formula & symmetry & method & calculated band gap [eV] \\
\hline
Ag(BF4)Cl & P4/nmm & DFT-r2SCAN & 0.19 \\